## PbO (Pmn21)
r²SCAN+rVV10 and r²SCAN results
position of the strongest Raman peak: 173 cm^-1
percent area of the most intense Raman band: 57
scattering efficiency of the strongest Raman line: 2600 ×10⁻⁹ per cm per sr
total Raman efficiency S_tot: 4700 ×10⁻⁹ per cm per sr
average high-frequency dielectric constant ε_∞: 6.63

## tetragonal ZnIn₂GeN₄ (I4̄2m)
DFT-r2SCAN results
maximum longitudinal piezoelectric stress coefficient: 0.63 C/m2
largest longitudinal piezoelectric charge coefficient: 3.1 pC/N
maximum piezoelectric strain constant in shear: 6.2 pC/N
magnitude of the hydrostatic piezoelectric coefficient d_h: 0.0 pC/N
largest longitudinal piezoelectric voltage constant: 27.2 mV m/N
square of the maximum thickness-mode electromechanical coupling factor: 1.2 %

## tetragonal intermetallic Cs₂CaEuBi₂ (P4̄m2)
r²SCAN+rVV10 results
mean Cs on-site force constant: 17 N/m
mean Ca on-site force constant: 54 N/m
mean Eu on-site force constant: 69 N/m
mean Bi on-site force constant: 57 N/m

## orthorhombic zinc indium aluminum oxide (ZnInAlO₄) (Cmcm), In 3d core level, reference: indium, in space group 139
DFT-r2SCAN results
core-level binding energy referenced to the VBM: 443.10 eV
BE shift: -0.80 eV
initial-state contribution to the binding energy shift: -2.69 eV
final-state contribution to the CLS: 1.89 eV

## K2NaTlF6 (Fm-3m)
DFT-r2SCAN results
cell volume per atom: 16 Å^3/atom

## orthorhombic uranium zirconium sulfide (U₂ZrS₅) (Pnma), for T = 600 K
DFT-r2SCAN results
intragrain lattice thermal conductivity along a for a grain size of 100 nm: 0.69 W/(m·K)
phonon thermal conductivity in the b direction inside one 100 nm grain: 1.3 W/(m·K)
lattice contribution to the thermal conductivity along c within one grain of size 100 nm: 0.91 W/(m·K)

## hexagonal Ba₅Ru₂O₉Cl₂ (P6₃/mmc), for T = 300 K
DFT-r2SCAN results
force from third-order IFCs as % of that from second-order IFCs at classical thermal displacements: 17
4ph percentage of the scattering rate of heat-carrying modes: 18
wave-like tunneling share of κ_L in percent: 18

## monoclinic Zn₂Sn₂Sb₃P (C2), n-type conduction
HSE06 with spin–orbit coupling results
peak τ-scaled power factor σS²/τ at 300 K under the constraint abs(S) ≥ 100 μV K⁻¹: 4.4 ×10¹⁰ W/(m K² s)
peak τ-scaled power factor σS²/τ at 600 K under the constraint abs(S) ≥ 100 μV K⁻¹: 23 ×10¹⁰ W/(m K² s)
peak τ-scaled power factor σS²/τ at 900 K under the constraint abs(S) ≥ 100 μV K⁻¹: 63 ×10¹⁰ W/(m K² s)

## monoclinic magnesium cadmium oxide (Mg₂CdO₃) (Cc), for T = 600 K
DFT-r2SCAN results
intragrain lattice thermal conductivity along a for a grain size of 100 nm: 5.0 W/(m·K)
phonon thermal conductivity in the b direction inside one 100 nm grain: 3.9 W/(m·K)
lattice contribution to the thermal conductivity along c within one grain of size 100 nm: 5.6 W/(m·K)

## Cs3Cr2Br9 (P63/mmc)
r²SCAN+U+rVV10 results
one-dimensional rms displacement of Cs atoms at 0 K: 0.050 angstrom
one-dimensional rms displacement of Cr atoms at 0 K: 0.046 angstrom
one-dimensional rms displacement of Br atoms at 0 K: 0.051 angstrom

## orthorhombic Sr₂TbCu₂GaO₇ (Ima2), for T = 600 K
DFT-r2SCAN results
intragrain lattice thermal conductivity along a for a grain size of 100 nm: 1.2 W/(m·K)
phonon thermal conductivity in the b direction inside one 100 nm grain: 1.9 W/(m·K)
lattice contribution to the thermal conductivity along c within one grain of size 100 nm: 2.1 W/(m·K)

## Sr2NdSbO6 (P21/c)
DFT-r2SCAN results
remark: 4f levels left out
energy above the hull (EAH): 0.0 meV atom⁻¹
ρ_calc: 6.03 g/cm3
SOC-corrected formation energy: -2.840 eV atom⁻¹
lab value: Sr2NdSbO6 (tetragonal): density 6.13 g/cm³